Crystal	Symmetry	Case	Functional	Mean outward shift of the defect site's first shell of neighbours [Å]	Largest shift of a host atom [Å]
GeNiPdSi	P21/m	neutral V_Ge center, periodic cell with 32 atoms	PBEsol	0.009	0.095
Ge3N16Si9	P1	neutral V_N center (site 5 of 16), periodic cell with 28 atoms	PBE	-0.082	0.127
MoRu	P-6m2	neutral Mo_Ru center, periodic cell with 36 atoms	PBE	0.021	0.028
CoSb3	Im-3	neutral Sb vacancy, 32-atom cell	r²SCAN	0.055	0.401
Zn6STe5	P-4m2	neutral Zn vacancy (site 2 of 3), 24-atom cell	r²SCAN	-0.127	0.139
WMo3S5Se3	Pm	neutral S vacancy (site 3 of 5), 24-atom cell	PBE+D3(BJ)	-0.026	0.071
LaNiSi	I41md	neutral V_Si center, periodic cell with 30 atoms	LDA	0.243	0.253
GeO8Sn3	Immm	neutral V_O center (site 2 of 3), periodic cell with 24 atoms	LDA	-0.154	0.544
Ge7Si7Sn2	C2	neutral V_Ge center (site 1 of 4), periodic cell with 32 atoms	PBEsol	-0.478	0.674
In2PSb	P-4m2	neutral P_Sb center, periodic cell with 32 atoms	PBEsol	-0.195	0.196
CuLaOTe	P4/nmm	neutral V_Cu center, periodic cell with 32 atoms	PBE	-0.037	0.064
BN	P-6m2	neutral V_B center (site 1 of 2), periodic cell with 36 atoms	rev-vdW-DF2	0.108	0.108